DFT results

Q: What does r2SCAN give for the (100) monoclinic Sc3Zn7Ga2 surface (C2/m, no. 12) (t_film = 12.7 Å)?
A: The surface energy is 1.14 J/m².

Q: What does PET-OMat-S (machine-learned potential) give for the (001) orthorhombic HfTa5W6 surface (Immm, no. 71) (t_film = 13.7 Å)?
A: The surface energy is 2.78 J/m².

Task: estimate the r2SCAN-L result for the (100) tetragonal CaNi4Sb2 surface (P42/mnm, no. 136) (t_film = 11.3 Å) (remark: doubtful: it includes the strain energy of another functional's geometry).
Answer: surface energy 0.88 J/m²

Q: What does r2SCAN+SOC give for the (001) orthorhombic TaAlB surface (Cmcm, no. 63) (t_film = 6.2 Å) (remark: doubtful: it includes the strain energy of another functional's geometry)?
A: The surface energy is 2.58 J/m².